Formula & Case & Method & Remark & ΔE$_{seg}$ referenced to the film's central layers (negative if exothermic) [eV per La] \\
\hline
slab model of the tetragonal HfO$_{2}$ (101) surface (P42/nmc, free-standing, 6 cation layers) & indexed on a 3.6 × 3.6 × 5.2 Å cell, bare, doped with 2 La for Hf and 1 O vacancy per 45 Å² cell, dopants in the outermost cation layer & LDA on r²SCAN+rVV10 geometries & the same calculation in r2SCAN+rVV10 missed its lab check; the doped film is only metastable; includes the doped film's leaving its phase with the dopants in the middle & -0.717 \\
substrate-free Hf$_{0.5}$Zr$_{0.5}$O$_{2}$ film with a thickness of 6 cation layers, cut parallel to the (001) plane of the polar Pca21 crystal & polar axis c, Hf and Zr in alternate planes, 1×2 cell, with 2 × (OH⁻ added on the positive face and H⁺ added on the negative face), doped with 2 La for Hf and 1 O vacancy per 53 Å² cell, dopants in the outermost cation layer at the polarization's negative face & r²SCAN on r²SCAN+rVV10 geometries & the same calculation in r2SCAN+rVV10 missed its lab check; the doped film is only metastable with the dopants in the middle & -1.125 \\